Computed values

LDA run on rhombohedral ordered Rb₀.₈K₀.₂H (112̄0) surface in R3̄m, #166, 6.2 Å thick (remark: doubtful: it includes the strain energy of another functional's geometry) finished: surface formation energy = 0.4 J m-2
vdW-DF run on HfW3N2 in P4mm finished: density of states N(E) averaged over approximately EF ± 0.4 eV = 0.320 states/eV per atom
TM run on trigonal Ti₄Sn₂CP in P3̄m1, #164 finished: density of states N(E) averaged over approximately EF ± 0.4 eV = 0.593 states/eV per atom
HSE03 run on hexagonal IrNi₅ (101̄0) surface in P6̄2m, #189, 3.8 Å thick finished: density of states N(E) averaged over approximately EF ± 0.2 eV = 0.310 states/eV per atom, spin polarization near the Fermi level = -13.72 %, highest spin magnetic moment among all atomic sites = 1.296 μ_B
SevenNet-0 (machine-learned potential) run on rhombohedral KIBr₂ in R3̄m, #166 finished: bulk modulus = 5 GPa
HSE06 run on orthorhombic ordered Nb₂WSi₀.₅Ge₁.₅ in Amm2, #38 finished: volume per atom = 16 A^3/atom
LDA run on monoclinic SnSi₂Ge₃ in P2₁, #4, neutral Ge vacancy (next to 3 Si and 1 Sn), periodic cell with 24 atoms finished: density of states N(E) averaged over approximately EF ± 0.4 eV = 0.214 states/eV per atom
r²SCAN run on monoclinic ordered InAs₀.₅Sb₀.₅ (010) surface in C2/m, #12, 10.1 Å thick finished: surface formation energy = 0.4 J m-2